Simulation summary

## GaP0.6875Sb0.3125/In0.3125Ga0.6875As on In0.3125Ga0.6875As(001)
HSE06 + spin-orbit coupling results
electron barrier from GaP₀.₆₈₇₅Sb₀.₃₁₂₅ into In₀.₃₁₂₅Ga₀.₆₈₇₅As: -0.559 eV
hole barrier from GaP₀.₆₈₇₅Sb₀.₃₁₂₅ into In₀.₃₁₂₅Ga₀.₆₈₇₅As: 0.192 eV
calculated bandgap of GaP₀.₆₈₇₅Sb₀.₃₁₂₅: 1.16 eV
calculated bandgap of In₀.₃₁₂₅Ga₀.₆₈₇₅As: 0.793 eV

## MgSe–ZnSe heterointerface (substrate: Zn₀.₅Mg₀.₅Se(001))
HSE06 + spin-orbit coupling results
electron barrier from MgSe into ZnSe: -0.457 eV
hole barrier from MgSe into ZnSe: -0.939 eV
calculated bandgap of MgSe: 3.54 eV
calculated bandgap of ZnSe: 2.15 eV